Measurements on PbO (phase not stated) find a refractive index of 2.51 (at 590 nm) and a size of the birefringence of 0.13. According to r2SCAN+rVV10 shifted to the HSE06 gap, PbO (space group Fmm2) has a long-wavelength refractive index of 2.38, an optical dielectric constant of 5.67, a 589 nm refractive index of 2.55, a long-wavelength Δn of 0.165, a 589 nm birefringence of 0.235 and a V-number of 9.6.
According to r2SCAN shifted to the HSE06 gap, CsKTcO₄ (space group P2₁/m) has a long-wavelength refractive index of 1.75, an optical dielectric constant of 3.08, a 589 nm refractive index of 1.66, a long-wavelength Δn of 0.039, a 589 nm birefringence of 0.121 and a direct absorption onset at α = 1 μm⁻¹ of 1.69 eV.
At the r2SCAN shifted to the HSE06 gap level, CsPuF₃ (space group C2/m) shows a long-wavelength refractive index of 2.26, an optical dielectric constant of 5.10, a 589 nm refractive index of 1.41, a long-wavelength Δn of 1.019, a 589 nm birefringence of 0.428 and a direct absorption onset at α = 1 μm⁻¹ of 0.87 eV.
According to r2SCAN shifted to the HSE06 gap, Fr₂AgInF₆ (space group Fm3̄m) has a long-wavelength refractive index of 1.61, an optical dielectric constant of 2.58, a 589 nm refractive index of 1.62, a V-number of 63, a direct absorption onset at α = 1 μm⁻¹ of 5.21 eV and a calculated absorption onset relative to the band gap of 1.10 eV.
At the r2SCAN shifted to the HSE06 gap level, Ca₂Tc₃O₈ (space group C2/m) shows a long-wavelength refractive index of 2.28, an optical dielectric constant of 5.19, a 589 nm refractive index of 2.40, a long-wavelength Δn of 0.360, a 589 nm birefringence of 0.468 and a V-number of 12.
In the lab, Cr2O3 (R-3c) shows a refractive index of 2.551 (visible) and an electronic permittivity of 6.5 (square of refractive index). At the r2SCAN+U shifted to the HSE06 gap level, Cr₂O₃ (space group R3̄) shows a long-wavelength refractive index of 2.18, an optical dielectric constant of 4.76, a 589 nm refractive index of 2.24, a long-wavelength Δn of 0.031, a 589 nm birefringence of 0.033 and a V-number of 26.
According to r2SCAN+rVV10 shifted to the HSE06 gap, InRuF₆ (space group C2/m) has a long-wavelength refractive index of 1.64, an optical dielectric constant of 2.69, a 589 nm refractive index of 1.66, a long-wavelength Δn of 0.143, a 589 nm birefringence of 0.159 and a V-number of 34.
According to r2SCAN shifted to the HSE06 gap, Li₂Al(CO₃)(PO₄) (space group P2₁/m) has a long-wavelength refractive index of 1.56, an optical dielectric constant of 2.44, a 589 nm refractive index of 1.57, a long-wavelength Δn of 0.088, a 589 nm birefringence of 0.092 and a V-number of 82.
According to r2SCAN+rVV10 shifted to the HSE06 gap, RbSmCdCl₆ (space group P3̄1c) has a long-wavelength refractive index of 1.68, an optical dielectric constant of 2.81, a 589 nm refractive index of 1.70, a long-wavelength Δn of 0.016, a 589 nm birefringence of 0.018 and a V-number of 39.
At the r2SCAN+rVV10 shifted to the HSE06 gap level, K₃SbCl₇ (space group Cm) shows a long-wavelength refractive index of 1.90, an optical dielectric constant of 3.62, a 589 nm refractive index of 1.50, a long-wavelength Δn of 0.169, a 589 nm birefringence of 0.883 and a direct absorption onset at α = 1 μm⁻¹ of 0.97 eV.
According to r2SCAN+U shifted to the HSE06 gap, Mn₄CrO₈ (space group C2/m) has a long-wavelength refractive index of 2.37, an optical dielectric constant of 5.62, a 589 nm refractive index of 2.67, a long-wavelength Δn of 0.422, a 589 nm birefringence of 0.713 and a direct absorption onset at α = 1 μm⁻¹ of 2.46 eV.
According to r2SCAN+U shifted to the HSE06 gap, PuVO3 (space group P-1) has a long-wavelength refractive index of 2.42, an optical dielectric constant of 5.85, a 589 nm refractive index of 2.64, a long-wavelength Δn of 0.254, a 589 nm birefringence of 0.448 and a direct absorption onset at α = 1 μm⁻¹ of 2.53 eV.